## In2SeS, Sb substitutional on Se (SbSe) in a sheet, 25% Sb-doped, at an in-plane biaxial strain of -1.2%
r²SCAN+rVV10 results
remark: doubtful
E_vac − EF: 5.87 eV

## rock-salt MnO in Fm-3m, (001) surface, 10.8 Å film
optB88-vdW results
remark: not the ground state
E_vac − EF: 3.04 eV

## AgInTe2 in R-3m, (11-20) surface, 6.3 Å film
DFT-PBEsol results
E_vac − EF: 4.71 eV

## Hf2ZrTi2N5 in Imm2, (010) surface, 6.6 Å film
DFT-PBEsol results
E_vac − EF: 2.41 eV